First-principles data

At the PBE+D3(BJ) level, tetragonal Cs2CaH2Cl2 (space group P4/mmm, no. 123) shows a lowest optical phonon at the zone centre (negative if imaginary) of 35.37 cm⁻¹, a mean electronic relative permittivity of 2.681, a long-wavelength refractive index (mean over directions) of 1.637 and a birefringence (extraordinary less ordinary index) of -0.101.
At the PET-OMAD-S (machine-learned potential) level, SnGe3Te4 (space group C2/m) shows a lowest optical phonon at the zone centre (negative if imaginary) of -48.32 cm⁻¹.
According to PET-OMat-S (machine-learned potential), tetragonal FePdNi2 (space group P4/mmm, no. 123) has a lowest optical phonon at the zone centre (negative if imaginary) of 145.9 cm⁻¹.
At the Tersoff (force field) level, trigonal ordered Si0.5Ge0.5 (space group P3m1, no. 156) (at p = 4 GPa) shows a lowest optical phonon at the zone centre (negative if imaginary) of 86.20 cm⁻¹.
According to MACE-MPA-0 (machine-learned potential), tetragonal Ba2HfO4 (space group I4/mmm, no. 139) (at p = 8 GPa) has a lowest optical phonon at the zone centre (negative if imaginary) of 94.95 cm⁻¹.
According to PET-OMat-S (machine-learned potential), monoclinic Ir2Ni2GeSi3 (space group Pm, no. 6) has a lowest optical phonon at the zone centre (negative if imaginary) of 96.49 cm⁻¹.
At the PET-OMAD-S (machine-learned potential) level, rhombohedral Sb (space group R-3m) (-0.5% biaxial strain in the (0001) plane) shows a lowest optical phonon at the zone centre (negative if imaginary) of 94.91 cm⁻¹.
At the MACE-MPA-0 (machine-learned potential) level, cubic La2ScTiO6 (space group Fm-3m, no. 225) shows a lowest optical phonon at the zone centre (negative if imaginary) of -202.3 cm⁻¹.